HSE gives HfO2 (space group Pca2_1) a calculated band-gap energy of 6.07 eV. In the lab, HfO2 (amorphous) shows a band gap of 5.7 eV (electron energy loss spectroscopy).

PBE0 gives HfZrPtS3Se3 (space group Cm) a calculated band-gap energy of 1.95 eV.

B1WC gives BaRhO6I (space group P312) a calculated band-gap energy of 3.18 eV.

HSE gives Au2In2Sb (space group P-3m1) a calculated band-gap energy of 0.00 eV.

HSE gives α-Mg2V2O7 (space group P2_1/c) (ε_[010] = -3%, uniaxial) a calculated band-gap energy of 4.93 eV.

HSE gives Ag2IrBr6 (space group Fm-3m) (on the lattice of K2IrBr6) a calculated band-gap energy of 0.00 eV.

HSE predicts that Mg2SnO4 (space group Cmc2_1) has a calculated band-gap energy of 4.33 eV.

B3LYP predicts that MgHg3Se2Te2 (space group P3m1) has a calculated band-gap energy of 0.32 eV.

HSE gives GdOCl (space group P4/nmm) (+3% uniaxial strain along [001]) a calculated band-gap energy of 5.98 eV.

HSE12s gives L12 AgCu3 (space group Pm-3m) (in the PdCu3 lattice) a calculated band-gap energy of 0.00 eV.

GGA-PBEsol gives Fr2NiF6 (space group Fm-3m) a calculated band-gap energy of 1.57 eV.

r²SCAN predicts that wurtzite-derived BeSiN2 (+0.75% isotropic strain within the (001) plane) has a calculated band-gap energy of 5.82 eV.

r²SCAN predicts that Sr2ScNbO6 (space group P4/mcc) has a calculated band-gap energy of 3.12 eV.

evGW0@r2SCAN gives C7H5As (space group Pc) a calculated band-gap energy of 4.76 eV.

PBEsol+DMFT gives BaLa2Fe (space group R-3m) a calculated band-gap energy of 0.00 eV.

DD-RSH-CAM predicts that C10H8I2F2N2Pt (space group P-1) (at 0.5 GPa) has a calculated band-gap energy of 4.40 eV.

DD-r2SCANH gives Cs3KAg2As2 (space group Pm) (on the lattice of Cs3KAg2P2) a calculated band-gap energy of 2.02 eV.

PBEsol+SOC gives Ti2NbVSi4 (space group Pmmm) a calculated band-gap energy of 0.00 eV.

r2SCAN0 predicts that InSeCl7 (space group P1) (at 3 GPa) has a calculated band-gap energy of 5.05 eV.

revM11 predicts that C10H6F6N2O2 (space group P-1) (at 6 GPa) has a calculated band-gap energy of 8.82 eV.

HISS gives UCo4Ga (space group F-43m) a calculated band-gap energy of 0.00 eV.

MS-B86bl gives rock-salt TaC (-3.6% isotropic strain within the (111) plane) a calculated band-gap energy of 0.00 eV.

HSE gives Sc3GaAl3N7 (space group R3m) (+2% uniaxial strain along [1-100]) a calculated band-gap energy of 2.17 eV.

r2SCAN0 gives BaTa2Se2S4 (space group Cm) a calculated band-gap energy of 2.61 eV.